With DFT (PBE), we obtain for the TiWO5 (100) surface (space group Pmn21, orthorhombic) (7.6 Å film) a calculated direct band gap of 2.365 eV.

With WC, we obtain for the L12 Ni3Fe (111) surface (space group Pm-3m, cubic) (4.0 Å film) (remark: doubtful: it includes the strain energy of another functional's geometry) a surface formation energy of 2.33 J m-2.

With HSE06@PBE, we obtain for an ultrathin sheet of Bi2Sb2SeS3Te2 (space group Pm, monoclinic) (1 layer) (remark: doubtful) an electron affinity χ of 4.44 eV.

With DFT (r2SCAN), we obtain for Y6Sc4InGaN12 (space group C2/m) a volume of 13.2 Å3/atom.

With PET-OMat-S (machine-learned potential), we obtain for the (010) surface of Hf4ZrC2N3 (space group Imm2) (6.9 Å film) a surface formation energy of 1.37 J m-2.

Calculations on the (100) surface of NbNiAl2 (space group I-4m2) (7.5 Å film) with PET-OMat-S (machine-learned potential) yield a surface formation energy of 1.72 J m-2.

Calculations on a tantalum atom occupying a vanadium lattice site (Ta_V) in half-Heusler VCoSb (1 in 8) with MACE-MPA-0 (machine-learned potential) yield a ΔE_sub of -0.07 eV.

Calculations on ZrAsPS6 (space group Pm, monoclinic) with DFT (r2SCAN) yield a low-frequency dielectric constant of 9.8.

With DFT (PBEsol), we obtain for the neutral tin vacancy (V_Sn) in SnSi5 (space group I-4m2, tetragonal) (30-atom cell, Si-rich) an E_f of 2.25 eV.

Calculations on the (110) surface of Al (space group Fm-3m) (8.5 Å film) with DFT (PBEsol) (remark: doubtful) yield a density of states within about 0.2 eV of the Fermi energy of 0.579 states/eV per atom.

Calculations on Co4NiPt2Cu5 (space group Pmm2, orthorhombic) with PET-OMat-S (machine-learned potential) yield an E_form of 0.04 eV/atom.

Calculations on BaSrNiWO6 (space group F-43m) with PBEsol0 yield a net magnetic moment μ of 0.20 Bohr magnetons per atom.

With DFT (PBE), we obtain for the (001) surface of Ta (elemental tantalum) (space group Im-3m, cubic) (10.0 Å film) a nearest-neighbor distance averaged over all atoms of 2.797 Å, a geometric slab thickness excluding atomic radii of 7.940 Å and a minimum distance between any two atoms of 2.765 Å.

Calculations on MnGe (manganese monogermanide) (space group P213, cubic) with DFT (PBEsol) (remark: doubtful: it includes the strain energy of another functional's geometry) yield an E_form of -0.14 eV/atom.

With PET-OMAD-S (machine-learned potential), we obtain for Pb4CdTe5 (space group I4/m, tetragonal) a wavenumber of the lowest-lying optical phonon at the Brillouin zone centre (negative if imaginary) of -32.65 1/cm.

Calculations on TaW2MoS8 (space group Pmm2, orthorhombic) with PBE+D3(BJ) yield a density of states within about 0.4 eV of the Fermi energy of 0.218 states/eV per atom.

With DFT (PBEsol), we obtain for the rhombohedral elemental bismuth (11-20) surface (space group R-3m, rhombohedral) (9.1 Å film) (remark: doubtful) a density of states within about 0.2 eV of the Fermi energy of 0.259 states/eV per atom.

With PET-MAD-S 1.6 (machine-learned potential), we obtain for the (11-20) surface of InGaNAs (space group P3m1) (5.6 Å film) a surface formation energy of 0.70 J m-2.

With DFT (PBE), we obtain for AuAg (space group R-3m, rhombohedral) an E_form of -0.05 eV/atom. Measurements on Ag0.5Au0.5 (alloy, Fm-3m) find a formation enthalpy of -0.95 kcal/mol (solid solution).

With DFT (PBEsol), we obtain for the (001) surface of moganite (silicon(IV) oxide) (10.3 Å film) an electron affinity χ of 4.80 eV. As measured, SiO2 (amorphous) has an electron affinity of 0.9 eV (298 K).

Calculations on Al substituting for Si in SiGe7 (space group P-43m) (1 in 4) with GFN1-xTB (tight binding) yield a calculated E_LUMO − E_HOMO of 0.000 eV.

Calculations on Cu2MnSn (space group Cmcm, orthorhombic) with MACE-MPA-0 (machine-learned potential) yield a shear modulus (VRH average) of 36.90 GPa, a polycrystalline Young's modulus (Hill) of 97.56 GPa, a polycrystalline Poisson's ratio ν (Hill average) of 0.322, a longitudinal wave speed c_L in a polycrystal of 4.125 km s⁻¹, a v_t (polycrystal) of 2.113 km s⁻¹ and a Debye temperature from elastic wave velocities of 285.1 K.

With PBE+D3, we obtain for Ga2AlInO6 (space group Cm, monoclinic) (remark: doubtful: it includes the strain energy of another functional's geometry) an excess enthalpy over a mechanical mixture of Cm GaAlO3 and Cm GaInO3 of -12.89 meV per atom.

With rSCAN, we obtain for a cobalt atom occupying a ruthenium lattice site (Co_Ru) (next to 6 Ge, 6 Ru and 1 Si) in Ru4Ge3Si (space group R3, rhombohedral) (1 in 16) (remark: doubtful: the moment doesn't fit the electron count, so bands are partly filled on this k-mesh) a total spin moment per cell of 1.559 μB and a largest atomic spin magnetic moment of 1.319 μB.